Q: What does SOGGA give for the (110) facet of Sc3Ru2Al (P4/mmm) (thickness t = 4.6 Å) (remark: doubtful)?
A: The density of states within about 0.2 eV of the Fermi level is 0.648 states/eV per atom.